DFT results

We ran r2SCAN+U on CaFeSbO5 [No. 15] and found that its formation enthalpy is -2.18 eV atom⁻¹.
We ran r2SCAN+U on Ba3NiRuSbO9 [P-3m1] and found that its per-atom electron population of the occupied Ba(5p) states is 5.9, its barycentre of the filled part of the Ba 5p band referenced to the valence band edge E_v is -11.21 eV, its per-atom electron population of the occupied Ni(3d) states is 8.1, its barycentre of the filled part of the Ni 3d band referenced to the valence band edge E_v is -3.29 eV, its per-atom electron population of the occupied Ru(4d) states is 5.7 and its barycentre of the filled part of the Ru 4d band referenced to the valence band edge E_v is -4.16 eV.